{"compound": "Sn4Cu2EuSr", "space_group": "Amm2", "method": "DFT (r2SCAN)", "density of states at the Fermi level with spin-orbit coupling [per eV per atom]": 0.44}
{"compound": "Hf2TiNi3", "space_group": "Pmmn", "method": "DFT (r2SCAN)", "density of states at the Fermi level with spin-orbit coupling [per eV per atom]": 0.63, "E_coh with spin-orbit coupling [eV/atom]": 5.52}
{"compound": "AlAu4Ti3", "space_group": "I4/mmm", "method": "DFT (r2SCAN)", "density of states at the Fermi level with spin-orbit coupling [per eV per atom]": 0.44}
{"compound": "Al5GaHf2", "space_group": "Pbam", "method": "DFT (r2SCAN)", "density of states at the Fermi level with spin-orbit coupling [per eV per atom]": 0.41}
{"compound": "BiPd8Sb2", "space_group": "P-1", "method": "DFT (r2SCAN)", "density of states at the Fermi level with spin-orbit coupling [per eV per atom]": 0.29}
{"compound": "BiGaAu2", "space_group": "C2/m", "method": "DFT (r2SCAN)", "density of states at the Fermi level with spin-orbit coupling [per eV per atom]": 0.40}
{"compound": "Fe2IrO6", "space_group": "P42/mnm", "method": "r²SCAN+U", "density of states at the Fermi level with spin-orbit coupling [per eV per atom]": 0.43}
{"compound": "HfCe2LiS5", "space_group": "Cmc21", "method": "DFT (r2SCAN)", "density of states at the Fermi level with spin-orbit coupling [per eV per atom]": 0.44}
{"compound": "Sn3Mg4Ba2Sb", "space_group": "P-4m2", "method": "DFT (r2SCAN)", "density of states at the Fermi level with spin-orbit coupling [per eV per atom]": 0.16}
{"compound": "Ca2Au3Al4Ge", "space_group": "P-4m2", "method": "DFT (r2SCAN)", "density of states at the Fermi level with spin-orbit coupling [per eV per atom]": 0.42}
{"compound": "InAuAg3", "space_group": "Pnma", "method": "DFT (r2SCAN)", "density of states at the Fermi level with spin-orbit coupling [per eV per atom]": 0.32}
{"compound": "TaNiIr", "space_group": "C2/m", "method": "DFT (r2SCAN)", "density of states at the Fermi level with spin-orbit coupling [per eV per atom]": 0.52, "E_coh with spin-orbit coupling [eV/atom]": 6.67}
{"compound": "Sn2Sr6NS", "space_group": "Fm-3m", "method": "r²SCAN+rVV10", "density of states at the Fermi level with spin-orbit coupling [per eV per atom]": 0.52}
{"compound": "CrCs2I4", "space_group": "I4/mmm", "method": "r²SCAN+U+rVV10", "density of states at the Fermi level with spin-orbit coupling [per eV per atom]": 0.11}
{"compound": "RhTaB2", "space_group": "Pnma", "method": "DFT (r2SCAN)", "density of states at the Fermi level with spin-orbit coupling [per eV per atom]": 0.47, "E_coh with spin-orbit coupling [eV/atom]": 6.84}
{"compound": "Zn4Cu5Pt", "space_group": "C2/m", "method": "DFT (r2SCAN)", "density of states at the Fermi level with spin-orbit coupling [per eV per atom]": 0.30, "E_coh with spin-orbit coupling [eV/atom]": 3.24}